Formula & Case & Functional & Remark & E$_{ads}$ − E$_{ads}$(clean surface), positive if weaker [eV] \\
\hline
C$_2$H$_5$ on Mo(110) with 1.7 preadsorbed C$_6$H$_6$ per nm² & slab area 1.75 × 10⁻¹⁴ cm² per cell & r2SCAN+rVV10//rev-vdW-DF2 & the same calculation in rev-vdW-DF2 missed its lab check on clean surfaces; the clean surface's cell may differ in width & 0.20 \\